First-principles data

At the r2SCAN level, the recoil ejection of H from the surface of Si(100)-(2×1), with one OH and one H on each dimer, and every OH on the same side of the row (H recoil perpendicular to and away from the surface, outermost site, 1 H–O surface bond, cell area 1.18 nm², 0 K) (remark: this method missed its lab check on differences between elements' cohesive energies) shows an energy cost of removing a neutral hydrogen atom with all atomic positions fixed of 4.58 eV.